First-principles data

bare Pt(111), reaction NMe2* + H* → HNMe2 (ligand's removal by adsorbed hydrogen; following HNMe2 → NMe2* + H*), 1.07 nm² cell; transition-state theory on RPBE//r2SCAN+rVV10 (remark: not checked against measurements; its electronic state is in doubt); log10 of the rate constant in s⁻¹ at 100 °C: 9.0; log10 of the rate constant in s⁻¹ at 200 °C: 10.0; log10 of the rate constant in s⁻¹ at 300 °C: 10.7; log10 of the rate constant in s⁻¹ at 400 °C: 11.1
a-In-Ga-O (cation ratio In:Ga = 1:1), O atom (bonded to 2 In and 1 Ga; 3.85 Å from the defect) at an O vacancy (charge +2; the missing O was bonded to 2 In and 2 Ga; nearest metals Ga at 2.0 Å, Ga at 2.1 Å, In at 2.4 Å, In at 2.5 Å and Ga at 3.2 Å); DFT-r2SCAN (remark: not checked against measurements; a learned potential made the glass; without the cell's charged background, about 0.2 eV higher per unit of positive charge; with the core hole its sign may differ); initial-state O 1s core-level binding energy shift relative to the O average in the defect-free film: -0.01 eV; O 1s binding energy shift in the initial-state approximation, relative to the same atom without the defect: 0.21 eV
α-Al2O3 [R-3c, rhombohedral], P_O, charge +1, C1 symmetry, atom: the defect's P, with 1 O and 3 Al as neighbours; PBEsol at r2SCAN's lattice; highest single-atom vibrational wavenumber with all other atoms frozen: 588 1/cm
HfZrO4 [Pc], F on O's site next to Ga on Hf's site, polar orthorhombic phase, Hf and Zr in alternate (001) planes, charge +1, spin 1/2, on the O site with 2 Hf and 1 Zr at a mean 2.11 Å, about C1 symmetry, nucleus: Zr with 7 O at 2.02 to 2.37 Å, 2.37 Å from the atom with the most spin; r2SCAN on HSE06 geometries (remark: a lower, rearranged state exists; the isotropic part lacks core polarization; in a test radical the isotropic part was over 25% off the all-electron value); axial hyperfine parameter b of ⁹¹Zr (defined by A∥ = a + 2b): 0.40 MHz
reaction Ru(EtCp)(dmpd)* → Ru(cyclo[C(CH2CH3)CCHCHCH])(dmpd)* + H* on Ru(10-15) precovered with 1.2 dmpd per nm², 1.69 nm² cell, dmpd: 2,4-dimethylpentadienyl; rev-vdW-DF2 (remark: this method missed its lab check on clean surfaces' barriers); reaction barrier measured from the adsorbed reactant: 0.25 eV; transition-state energy relative to the gas-phase reactant: -1.92 eV
Sn-O bond breaking by HF2⁻(aq) in SnO2 modeled as a Sn(OH)3-OSn(OH)3 cluster, extra explicit waters: 2, etchant: 1 M, path: new group binds to the metal first; B3LYP-D4/C-PCM (remark: this method missed its lab check; the metal has fewer neighbors than in many solids, so may react far more easily than its film; the metal may hold too few waters; ωB97M-V's barriers on metals are below measured ones; forms with a further bridge, which can be much lower, were left out); rise in G at 25 °C evaluated between the same two points as the ωB97M-V barrier: 55.4 kJ/mol
zircon-type ZrSiO4, vanadium incorporated on the Si sublattice; r2SCAN with HSE06 band edges (remark: such peaks were too low in GaN; this method missed its lab check on levels); emission maximum assuming radiative hole capture by a center of charge 0: 2.43 eV
a-Ga-Zn-O (cation ratio Ga:Zn = 2:1), Ga atom (bonded to 4 O; 2.97 Å from the defect) at interstitial H (charge -1; as H on metal; nearest metals Ga at 1.5 Å, Ga at 2.5 Å, Ga at 2.8 Å, Ga at 3.0 Å and Ga at 3.1 Å); LAK on r2SCAN geometries (remark: such values missed their lab check; a learned potential made the glass; usually not the lowest form at this charge); ⁷¹Ga QCC (C_Q): -20.0 MHz
α-cristobalite SiO2(101) with 4.9 single silanols per nm², reaction O-WCl4* + ZnEt2 → O-WEtCl3* + ZnEtCl (ligand swap with a co-reactant; following O-H* + WCl5 → O-WCl4* + HCl; the grafted W is bonded to one O and one OH of the surface), 1.63 nm² cell; rev-vdW-DF2//r2SCAN+rVV10 (remark: not checked against measurements); activation energy with respect to the adsorbed reactant: 0.24 eV; transition-state energy relative to the separated reactants: -0.40 eV; activation energy of the reverse reaction starting from the adsorbed products: 0.84 eV; overall barrier height, largest energy difference between any state and a later, higher one, counting desorption: 0.69 eV
diamond-cubic Ge [Fd-3m, cubic], nearest-neighbor O_i–S_Ge pair, at the measured lattice, charge +1, spin 1/2, about C1 symmetry, nucleus: Ge with 4 Ge at 2.44 to 2.45 Å, 3.94 Å from the atom with the most spin; DD-PBE0 on HSE06 geometries (remark: the isotropic part lacks core polarization); isotropic ⁷³Ge hyperfine constant: -20.2 MHz; b(⁷³Ge) (hyperfine tensor with A∥ = a + 2b): -1.13 MHz
wurtzite GaN, nearest-neighbor Be_i–B_Ga pair, charge +1, spin 1/2, about Cs symmetry, nucleus: B with 3 N at 1.51 to 1.65 Å and 1 Be at 1.89 Å, part of the defect and with the most spin; DFT-HSE06 (remark: this charge is never the stable one; in a test radical the isotropic part was over 25% off the all-electron value); isotropic hyperfine parameter a for ¹¹B: 238 MHz; A_dip(¹¹B) (A∥ = A_iso + 2A_dip): 33.5 MHz
substitutional Rh at the Mo site 1.2 Å below the Si-terminated (10-11) surface of hexagonal MoSi2; r2SCAN+rVV10 on rescaled rev-vdW-DF2 geometries (remark: the same calculation in rev-vdW-DF2 missed its lab check on pure metals); substitution energy of Rh for Mo relative to bulk Rh and bulk Mo: -0.37 eV; E_seg (vs. equivalent site 4.6 Å deep, negative when this site is preferred): -0.76 eV